Simulation summary

We ran r2SCAN+rVV10 on the tetragonal Ba4GeTe2(101) surface (I-42d, #122) and found that its surface energy σ is 0.60 J/m².
When the (112) surface of Ta2Ir5Pd (P4/mmm) is calculated with DFT-r2SCAN, the surface energy σ is 2.68 J/m².
We ran DFT-r2SCAN on the orthorhombic Ca6HfO8(010) surface (Cmmm, #65) and found that its surface energy σ is 0.77 J/m².
We ran r2SCAN+rVV10 on the orthorhombic NiIn8Se6(011) surface (Pnnm, #58) (ISPIN = 1) and found that its surface energy σ is 0.52 J/m².
We ran DFT-r2SCAN on the trigonal Tl4V2O7(20-21) surface (P-3m1, #164) and found that its surface energy σ is 0.28 J/m².
When the tetragonal Ag8PbMg16CdGa6S32(101) surface (P-42m, #111) is calculated with DFT-r2SCAN (remark: may be polar), the surface energy σ is 0.59 J/m².
We ran r2SCAN+rVV10 on the monoclinic Sc4Zr9S24(001) surface (C2/m, #12) and found that its surface energy σ is 0.30 J/m².
We ran DFT-r2SCAN on the rhombohedral Mg32TeSe25S6(11-20) surface (R3m, #160) and found that its surface energy σ is 0.56 J/m².
We ran r2SCAN+rVV10 on the tetragonal RbNaAgSbSe4(001) surface (I-4, #82) and found that its surface energy σ is 0.34 J/m².
We ran DFT-r2SCAN on the trigonal Li3Ag9Te2(0001) surface (P-3, #147) and found that its surface energy σ is 0.19 J/m².
We ran r2SCAN+rVV10 on the (211) surface of Hg3In2Te2O12 (Pn-3) (remark: may be polar) and found that its surface energy σ is 1.30 J/m².
We ran r2SCAN+rVV10 on the (010) surface of YTe3 (Cmcm) and found that its surface energy σ is 0.18 J/m².
When the monoclinic YZrRe2Os2(110) surface (C2/m, #12) is calculated with DFT-r2SCAN, the surface energy σ is 2.48 J/m².
When the tetragonal Rh3PdIn4(101) surface (I4/mmm, #139) is calculated with DFT-r2SCAN, the surface energy σ is 1.06 J/m².
When the tetragonal BiMgSbO6(100) surface (P42nm, #102) is calculated with DFT-r2SCAN, the surface energy σ is 1.28 J/m².
We ran r2SCAN+rVV10 on the (11-26) surface of Ag3AlSb2S6 (R-3) and found that its surface energy σ is 0.45 J/m².